First-principles data

[r2SCAN on r2SCAN+rVV10 geometries] Ir(111) surface with a 1/4 ML (2×2) oxygen overlayer in fcc hollow sites, surface Ir atom (bonded to 9 Ir, and to C of the adsorbate; 1.1 Å below the adsorbate-free surface's top heavy atom) beside reacted ZnEt2 (split into C2H5Zn (on Ir) and C2H5 (on Ir)), surface coverage 0.98 nm⁻² (remark: other products may be lower): initial-state Bader charge of Ir (no core hole) = 0.07 e, QTAIM charge of Ir in the presence of the core hole, including the hole's charge = -0.11 e